crystal & case & theory & remark & C_Q (e²qQ/h) of ¹⁷O [MHz] \\
\hline
a-InGaZnO$_{4}$ at a low density of 5.53 g/cm³ & O atom (bonded to 1 In, 1 Ga and 1 Zn; 2.81 Å from the defect) at an O vacancy (charge 0; the missing O was bonded to 1 In and 2 Ga; nearest metals Ga at 1.6 Å, In at 1.7 Å, Ga at 2.5 Å, Zn at 3.0 Å and Ga at 3.5 Å) & LAK on r2SCAN geometries & such values missed their lab check; a learned potential made the glass & -4.05 \\